DFT results

* PbSrRu₂O₆ (Imm2): PW91 average DOS within approximately ±0.2 eV of the Fermi level 0.493 states/eV per atom, spin polarisation of the electronic states near the Fermi level -24.57 %, maximum local spin moment 1.165 μ_B
* MgTaNbO₆ (P-42₁m), -3.6% biaxial strain in the (001) plane: PET-OMat-S (machine-learned potential) volume 11.3 Å³ per atom
* Cs2LiGaI6 (P4/mmm): PET-MAD-S 1.6 (machine-learned potential) (remark: without LO-TO splitting) maximum zone-center phonon frequency (no LO-TO splitting) 209 1/cm
* HfTi₂VO₈ (Imm2): r²SCAN+rVV10 calculated band gap 0.48 eV
* cubic LaAlO3 (Pm-3m), -1.5% uniaxial strain along [110]: GGA-PBEsol strain-induced change in total energy 2.892 meV per atom, uniaxial normal stress (compression negative) -5.559 GPa
* CdSeMoO₆, 2D form, +1% biaxial strain in its plane: HSE06@PBE calculated minimum vertical band gap 5.070 eV
* Sc₂In₂GaN₅ (R3m), +0.5% biaxial strain in the (0001) plane: GGA-PBEsol harmonic mean of the directional hole effective masses 0.452 mₑ, strain-induced change in total energy 0.755 meV per atom, mean in-plane stress (negative in compression) 2.212 GPa
* CoPdNi₂Si₈ (Cm), -0.8% biaxial strain in the (001) plane: r²SCAN average DOS within approximately ±0.4 eV of the Fermi level 0.188 states/eV per atom, strain-induced change in total energy 1.229 meV per atom, mean in-plane stress (negative in compression) -1.725 GPa
* Sn2BiTaO6 (Pmm2): r²SCAN+rVV10 (remark: doubtful) harmonic mean of the directional hole effective masses 0.767 mₑ
* W2MoSi6 (C222): HSE03 (remark: doubtful: the step to a band edge, which was taken from another method's bands, may not hold here) calculated band gap 0.16 eV
* Ge₂OF₂ (C2/m): vdW-DF-cx volume 15.6 Å³ per atom
* HfV (Pm-3m): GGA-PBE (remark: not the ground state) volume 18.3 Å³ per atom